First-principles data

a Si(110)/GeSe(001) junction was studied in r²SCAN+rVV10, where its interface separation energy equals 1.35 J m-2, its minimum distance across the interface d_min equals 2.35 Å and its interface dipole Δ equals 0.667 eV.

Within r²SCAN+rVV10, Fm-3m Rh(110) on Pna21 BeSiN2(010) (remark: this method failed a lab check: work of separation) is found to have an interface separation energy of 2.47 J m-2.

a MgTe(112̄0)/tetragonal PbTiO₃(100) junction was studied in r²SCAN+rVV10, where its interface separation energy equals 0.809 J m-2, its minimum distance across the interface d_min equals 2.06 Å and its interface dipole Δ equals 1.83 eV.

a HfTe₂(0001)/SrCN₂(011̄2) junction was studied in r²SCAN+rVV10 (remark: this method failed a lab check: work of separation), where its interface separation energy equals 0.302 J m-2.